Computed values

[r2SCAN on r2SCAN+rVV10 geometries] a free-standing (001) film of 6 cation layers cut from polar orthorhombic (Pca21) Hf0.5Zr0.5O2, polar axis c, Hf and Zr in alternate planes, with 1 H2O taken up on each face per 26 Å² cell, faces named by its polarization as cut (remark: not checked against measurements; the film left that phase as it relaxed, and what it became depends on the search; sensitive to the arrangement of H): vacuum level at the polarization's positive face minus that at its negative face = 0.53 eV
[HSE06 on r2SCAN+rVV10 geometries] substrate-free ZrO2 film with a thickness of 3 cation layers, cut parallel to the (111) plane of the polar Pca21 crystal, polar along c, each face carrying 4 H2O per 46 Å² surface cell (remark: not checked against measurements; some molecules are loosely bound and turn easily; sensitive to the arrangement of H): vacuum level at the polarization's positive face minus that at its negative face = -0.59 eV, change in ionisation energy from the bare film (from the bulk band edge, mean of both faces) = -1.45 eV
[r2SCAN+rVV10] substrate-free HfO2 film with a thickness of 8 cation layers, cut parallel to the (101) plane of the polar Pca21 crystal, polar c axis, OH⁻ groups added to the positive face and H⁺ ions to the negative face, 1 of each per 36 Å² surface cell (remark: not checked against measurements; sensitive to the arrangement of H): vacuum level at the polarization's positive face minus that at its negative face = 0.19 eV, change in ionisation energy from the bare film (from the bulk band edge, mean of both faces) = -0.52 eV
[PBEsol on r2SCAN+rVV10 geometries] free-standing wurtzite (P6_3mc) AlN(0001) slab with 4 cation layers, cell: 2×2, cell area: 33 Å², adsorbates per cell: 3 × (F⁻ on positive face + H⁺ on negative face) (remark: not checked against measurements; sensitive to the arrangement of H): vacuum level at the polarization's positive face minus that at its negative face = 4.77 eV